DFT results

Calculations on KTaO₃/La₀.₅Bi₀.₅GaO₃ grown on SrTiO₃(001) with a dielectric-dependent hybrid + spin-orbit coupling (remark: this method failed a lab check: barrier for electrons) yield an electron barrier from the first layer into the second of 1.037 eV. Calculations on β-Al₀.₅In₀.₂₅Ga₁.₂₅O₃/β-Al₀.₂₅Ga₁.₇₅O₃ grown on β-Ga₂O₃(001) with a dielectric-dependent hybrid + spin-orbit coupling yield an electron barrier from the first layer into the second of -0.003 eV, a theoretical first layer's gap of 5.159 eV and a theoretical second layer's gap of 5.231 eV. With HSE06 + spin-orbit coupling, we obtain for ZnS₀.₃₁₂₅Se₀.₆₈₇₅/MgS grown on GaAs(001) an electron barrier from the first layer into the second of 0.557 eV, a hole barrier from the first layer into the second of 1.523 eV, a theoretical first layer's gap of 2.455 eV and a theoretical second layer's gap of 4.534 eV. Calculations on β-AlIn0.5Ga0.5O3/β-AlGaO3 on β-Ga2O3(001) with a dielectric-dependent hybrid + spin-orbit coupling yield an electron barrier from the first layer into the second of 0.730 eV, a theoretical first layer's gap of 5.142 eV and a theoretical second layer's gap of 6.044 eV.